First-principles data

## ordered MoSe0.5Te1.5, point defect Mo_Se^{0} in a sheet, supercell of 36 atoms
DFT (PBEsol) results
thickness between the outermost atoms: 4.047 Å
average outward relaxation of the first-neighbor shell around the defect: 0.018 Å
maximum displacement of a host atom from its unrelaxed position: 0.232 Å

## RuTi3 (100) surface in Immm, slab thickness = 9.2 Å
r²SCAN+SOC results
remark: doubtful: it includes the strain energy of another functional's geometry
surface energy per unit area: 2.49 J/m²

## N5Nb3TaV in P3m1, point defect Va_N^{0} (site 4 of 5), 40-atom cell, chemical potentials of the pure elements
r²SCAN+D3(BJ) results
E_f: 5.01 eV

## Ag2Ga9Mg3 in C2/m
DFT (PBEsol) results
remark: without LO-TO splitting
top zone-centre optical mode: 224 cm⁻¹

## Ni2Ag2Cu2Al9 in P3m1, Fe substituting for Cu (site 2 of 2), 1 in 6
DFT (PBEsol) results
density of states within about 0.4 eV of the Fermi energy: 0.232 states/eV per atom

## O6Sc2VZn in P1, point defect Va_O^{0} (site 5 of 6), supercell of 30 atoms
r²SCAN+D3(BJ) results
calculated widest band gap in the vicinity of the Fermi level: 1.736 eV
calculated energy gap between occupied and unoccupied states: 0.233 eV

## As3Ga6P2Sb in Cm
MACE-MPA-0 (machine-learned potential) results
atomic volume: 23.7 Å³/atom

## Zr3N2 in R-3c
MS1 results
calculated band-gap energy: 0.00 eV

## BaLi3O12Ta4 in Im-3, point defect Ta_Li^{0}, 40-atom cell, chemical potentials of the pure elements
HSE06 hybrid DFT results
remark: doubtful: it includes the strain energy of another functional's geometry
E_f: 5.41 eV

## ordered InP0.75As0.25 in P3m1, point defect Sn_In (site 4 of 8), 1/24 substitution
r²SCAN0 results
calculated widest band gap in the vicinity of the Fermi level: 0.962 eV
calculated energy gap between occupied and unoccupied states: 0.000 eV

## AuGeY in Cmc2_1
r²SCAN+SOC results
remark: doubtful: the average over energy may be far from the value at the Fermi level itself, and can even change the other way
density of states within about 0.4 eV of the Fermi energy: 0.409 states/eV per atom

## chalcopyrite CuGaSe2 in I-42d, Bi substituting for Se, 1 in 16
r2SCAN meta-GGA results
substitutional energy: 2.16 eV